{"compound": "hydroxylated α-cristobalite SiO2(101) (single silanols, 4.9 OH/nm²)", "system": "Te atom (in C5H14OSbSiTe; bonded to Si and Sb) of the adsorbed product of the step O-Sb(OEt)2* + Te(SiMe3)2 → O-Sb(OEt)(Te(SiMe3))* + SiMe3(OEt) (earlier: Sb(OEt)3 binds at O-H and loses OEt as EtOH), coverage 0.61 per nm²", "method": "r2SCAN ΔSCF on r2SCAN+rVV10 geometries", "remark": "its lab check passed, but had no case like this; its calibration, in a metal, may not carry over; the product may have lower forms; less sure, as electrons probably drifted into a level that the hole pulls down", "BE(Te 3d5/2) relative to E_vac of the surface prior to adsorption (single-line experimental calibration) [eV]": 578.55}